Computed values

RPBE predicts that molybdenum disilicide (space group I4/mmm, tetragonal) (C11b phase, under uniaxial tensile stress along [001]) (remark: not checked against measurements; in r2SCAN an instability sets in before the peak) has an engineering tensile strain at the peak stress of 17.5 %. optB86b-vdW on r2SCAN geometries gives Al diffusion by exchange with a vacancy in dimolybdenum carbide (space group Pbcn, orthorhombic) (Mo-site substitution plus Mo vacancy, a < c < b cell convention) (remark: not checked against measurements; activation energies built on it missed their lab check) a migration barrier (along [101]) of 2.59 eV, a upper bound on the migration barrier (within the (010) plane) of 2.64 eV, a upper bound on the migration barrier (in all three dimensions) of 2.70 eV and a top of the highest hop in which the guest moves (above the lowest guest-vacancy pair) of 2.48 eV. harmonic transition-state theory on RPBE//rev-vdW-DF2 predicts that the reaction Mo(N(CH3)2)4* → Mo(N(CH3)2)3* + N(CH3)2* on Mo(110) precovered with 1.7 N(CH3)2 per nm² (1.75 nm² cell) (remark: may be too fast, as any rise to the separated fragments isn't counted) has a log10 of the reaction probability per collision from the gas (300 °C, if the layer doesn't block it) of -11.0. rev-vdW-DF2//r2SCAN+rVV10 predicts that 1,3-dimethylimidazol-2-ylidene adsorbed on 4H-SiC(0001), with one OH on each top Si atom (coverage 1.02 per nm², reacted: C5H9N2 (with H from the surface, unbound)) (remark: not checked against measurements; an idealized termination; other products may be lower) has a reactive adsorption energy from the gas (negative if exothermic) of -0.95 eV. ωB97M-V//r2SCAN+rVV10 gives MoO2Cl2 adsorbed on hydroxylated monoclinic HfO2(-111), with 2.3 terminal OH and 2.3 bridging OH per nm² (1.31 nm² cell) (remark: not checked against measurements) a molecular adsorption energy (negative if bound) of -2.41 eV. r2SCAN+rVV10 gives the reaction Si-H* + MoCp2H2 → Si-MoH(C5H5)2* + H2 (MoCp2H2 = bis(cyclopentadienyl)dihydridomolybdenum) on Si(100)-(2×1), with one H on each dimer atom (1.18 nm² cell) a H-H distance at the transition state (a bond that the reaction forms) of 1.33 Å, a Mo-Si distance at the transition state (a bond that the reaction forms) of 2.73 Å, a Si-H distance at the transition state (a bond that the reaction breaks) of 1.74 Å, a Mo-H distance at the transition state (a bond that the reaction breaks) of 1.82 Å and a lower bound on the transition state's imaginary frequency of 499 cm-1. r2SCAN with HSE06 band edges gives Ni_B in cubic boron arsenide (space group F-43m, cubic) (remark: less sure for a partly filled d or f shell; this method missed its lab check) a transition level above valence band (+1/0) of 0.34 eV, a transition level below conduction band (+1/0) of 1.49 eV, a transition level above valence band (0/-1) of 0.88 eV and a transition level below conduction band (0/-1) of 0.95 eV. rev-vdW-DF2 gives the reaction Ru(cymene)(tmm)* → Ru(cyclo[C(CH(CH3)2)CHCHC(CH2)CHCH])(tmm)* + H* on Ru(0001) precovered with 10.1 H per nm² (1.59 nm² cell, cymene: p-cymene, tmm: trimethylenemethane) (remark: this method missed its lab check on clean surfaces' barriers; the search may have missed a lower arrangement of the layer; any barrier to entering the layer is left out) an energy of the transition state relative to the gas-phase reactant of -1.05 eV.